Calculated properties

With ωB97M-V//ωB97X-D3(BJ), we obtain for the gas-phase dissociative electron attachment e⁻ + Mo(CO)(PMe3) → Mo(PMe3)⁻ (as loosely held pieces) + CO (remark: not checked against measurements) a thermochemical reaction threshold ΔE(0 K) of 0.96 eV.
With CCSD(T)//ωB97X-D3(BJ), we obtain for the O⁻ + ReF5⁺ ion-pair channel of gas-phase ReOF5 under electron impact (remark: not checked against measurements; some of this molecule's thresholds have a large triples correction) a thermochemical reaction threshold ΔE(0 K) of 14.07 eV.
Calculations on the gas-phase dissociative ionization e⁻ + Pt(vtms)(CO)2 → Pt(vtms)(CO)⁺ + CO + 2 e⁻ (vtms: vinyltrimethylsilane) with ωB97M-V//ωB97X-D3(BJ) (remark: not checked against measurements; far from the other functionals) yield a thermochemical reaction threshold ΔE(0 K) of 9.10 eV.
With r²SCAN-D4//ωB97X-D3(BJ), we obtain for the gas-phase dissociative ionization e⁻ + MoCl(NCMe)2 → MoCl(NCMe)⁺ + MeCN + 2 e⁻ (NCMe: acetonitrile) (remark: not checked against measurements) a thermochemical reaction threshold ΔE(0 K) of 9.01 eV.
Calculations on the gas-phase dissociative ionization e⁻ + SnCl(NMe2)2 → SnCl(NMe2) + NMe2⁺ (rearranged) + 2 e⁻ with PBE0-D3(BJ)//ωB97X-D3(BJ) (remark: not checked against measurements) yield a thermochemical reaction threshold ΔE(0 K) of 6.59 eV.
Calculations on e⁻ + Pt(OH)(acetylacetonate) → Pt(OH) + rearranged acetylacetonate⁺ + 2 e⁻ in the gas phase (acac: acetylacetonato) with PBE0-D3(BJ)//ωB97X-D3(BJ) (remark: not checked against measurements) yield a thermochemical reaction threshold ΔE(0 K) of 11.83 eV.
With PBE0-D3(BJ)//ωB97X-D3(BJ), we obtain for the gas-phase dissociative electron attachment e⁻ + PtCp2 → PtCp + Cp⁻ (remark: not checked against measurements) a thermochemical reaction threshold ΔE(0 K) of 1.64 eV.
Calculations on the gas-phase dissociative ionization e⁻ + TeMe(OtBu) → Te(OtBu)⁺ + CH3 + 2 e⁻ with B2GP-PLYP-D3(BJ)//ωB97X-D3(BJ) (remark: not checked against measurements) yield a thermochemical reaction threshold ΔE(0 K) of 10.00 eV.